Within DFT-HSE06, the Si–F complex (Si_Hf–F_O) in hafnon (HfSiO4) (charge +2, spin 1/2, about C1 symmetry, nucleus: Si with 5 O at 1.69 to 1.93 Å and 1 Si at 2.52 Å, part of the defect, 3.15 Å from the atom with the most spin) (remark: the isotropic part lacks core polarization) is found to have a ²⁹Si Fermi contact term of 0.98 MHz and a ²⁹Si anisotropic HFCC A_aniso (A∥ = A_iso + 2A_aniso) of -0.38 MHz.
Ga on Si's site next to Zr on Si's site in alpha-quartz SiO2 (P3221) (charge 0, spin 1/2, about C1 symmetry, nucleus: Si with 4 O at 1.60 to 1.62 Å, 4.18 Å from the atom with the most spin) was studied in r²SCAN on HSE06 geometries (remark: HSE06, which gave the structure, may spread the hole too far; the isotropic part lacks core polarization), where its ²⁹Si Fermi contact term equals -0.07 MHz and its ²⁹Si anisotropic HFCC A_aniso (A∥ = A_iso + 2A_aniso) equals -0.21 MHz.
Within PBEsol on HSE06 geometries, interstitial Mg in diamond cubic Si (Fd-3m) (charge +1, spin 1/2, about Td symmetry, nucleus: Si with 4 Si at 2.35 to 2.36 Å, 7.09 Å from the atom with the most spin, mean of 12 alike) (remark: probably depends on the cell's size; sensitive to the k-mesh; the isotropic part lacks core polarization) is found to have a ²⁹Si Fermi contact term of -2.15 MHz and a ²⁹Si anisotropic HFCC A_aniso (A∥ = A_iso + 2A_aniso) of -0.24 MHz.
C on Si's site next to Hf on Si's site in beta-Si3N4 (P63/m) (charge -1, spin 1/2, about Cs symmetry, nucleus: Si with 4 N at 1.73 to 1.78 Å, 2.89 Å from the atom with the most spin, mean of 2 alike) was studied in PBEsol on HSE06 geometries (remark: the isotropic part lacks core polarization), where its ²⁹Si Fermi contact term equals -50.8 MHz and its ²⁹Si anisotropic HFCC A_aniso (A∥ = A_iso + 2A_aniso) equals -3.29 MHz.
A complex of a substitutional vanadium impurity at the Si site and a substitutional F impurity at the C site in 4H-SiC (4H polytype, charge +3, spin 1/2, on the quasi-cubic site of C and the quasi-cubic site of Si, about C1 symmetry, nucleus: Si with 4 C at 1.85 to 1.94 Å and 1 V at 2.62 Å, 2.62 Å from the atom with the most spin) was studied in PBEsol on HSE06 geometries (remark: the isotropic part lacks core polarization), where its ²⁹Si Fermi contact term equals -34.3 MHz and its ²⁹Si anisotropic HFCC A_aniso (A∥ = A_iso + 2A_aniso) equals -1.24 MHz.
Within PBEsol on HSE06 geometries, interstitial W in zinc-blende SiGe (F-43m) (an ordered alloy, charge +1, spin 1/2, about C3v symmetry, nucleus: Si with 4 Ge at 2.39 to 2.41 Å, 4.6 Å from the atom with the most spin, mean of 6 alike) (remark: sensitive to the k-mesh; the isotropic part lacks core polarization) is found to have a ²⁹Si Fermi contact term of 1.60 MHz and a ²⁹Si anisotropic HFCC A_aniso (A∥ = A_iso + 2A_aniso) of 0.30 MHz.
Within PBEsol on HSE06 geometries, the Si–C complex (Si_Al–C_O) in sapphire (Al2O3) (charge 0, spin 1/2, about C1 symmetry, nucleus: Si with 5 O at 1.79 to 1.99 Å and 1 C at 1.80 Å, part of the defect, 1.8 Å from the atom with the most spin) (remark: the isotropic part lacks core polarization) is found to have a ²⁹Si Fermi contact term of 41.4 MHz and a ²⁹Si anisotropic HFCC A_aniso (A∥ = A_iso + 2A_aniso) of -1.69 MHz.
A substitutional Co impurity at the Si site (Co_Si) in sinoite (Si2N2O) (charge -2, spin 3/2, about C1 symmetry, nucleus: Si with 1 O at 1.64 Å and 3 N at 1.65 to 1.75 Å, 3.16 Å from the atom with the most spin) was studied in r²SCAN on HSE06 geometries (remark: the isotropic part lacks core polarization), where its ²⁹Si Fermi contact term equals -0.82 MHz and its ²⁹Si anisotropic HFCC A_aniso (A∥ = A_iso + 2A_aniso) equals -0.35 MHz.